Computed values

| crystal | symmetry | system | method | remark | result |
|---|---|---|---|---|---|
| RuCoSi2 | P21 | - | GGA-PBE | doubtful: it includes the strain energy of another functional's geometry | E_form -0.52 eV/atom |
| GeSi2C3 | P3m1, No. 156 | neutral missing carbon atom (next to 1 Ge and 3 Si), 24 atoms per supercell, pure elements as reference | LDA | doubtful: it includes the strain energy of another functional's geometry | formation enthalpy 3.46 eV |
| TiTaC2 | R-3m | (11-20) surface, 6.2 Å film | r²SCAN | doubtful: it includes the strain energy of another functional's geometry | surface energy 3.74 J m-2 |
| indium(II) sulfide (InS) | - | phosphorus substituting for sulfur in a sheet, dopant: P, 5.56% | GGA-PBEsol | doubtful | theoretical largest energy gap near the Fermi level 1.253 eV |